formula & symmetry & method & computed smallest direct gap [eV] & hole mass (harmonic mean over directions) [m_e] \\
\hline
MgSnPAs & R3m & HSE06 hybrid DFT & 0.439 & 0.202 \\